Computed values

a free-standing (-111) film of 6 cation layers cut from monoclinic (P21/c) ZrO2 (bare, doped with 2 Dy for Zr and 1 O vacancy per 44 Å² cell, dopants in the second cation layer) was studied in one-shot HSE06 on r²SCAN+rVV10 orbitals and geometries (remark: not checked against measurements; includes a move of the O vacancy to the surface; the k-mesh can miss a band edge; 4f levels left out), where its ionisation energy (face near the dopants) equals 7.20 eV, its ionisation energy (far face) equals 7.59 eV, its electron affinity (face near the dopants) equals 1.96 eV, its electron affinity (far face) equals 2.36 eV and its theoretical band gap (counting any surface states) equals 5.23 eV.